Calculated properties

According to r²SCAN+rVV10 with HSE06 band edges, Zrᵢ in Zr₂SeS₃ (space group C2/m) (remark: further charges may be stable) has an unpaired-electron count n_unp at a net charge of +4 of 0.00, an unpaired-electron count n_unp at a net charge of +3 of 1 and an unpaired-electron count n_unp at a net charge of +2 of 0.00.
At the r²SCAN with HSE06 band edges level, N_O in α-ZnP₂O₆ (space group C2/c) (site 8f at 0.15 0.49 0.46) (remark: further charges may be stable) shows an unpaired-electron count n_unp at a net charge of 0 of 1 and an unpaired-electron count n_unp at a net charge of -1 of 0.00.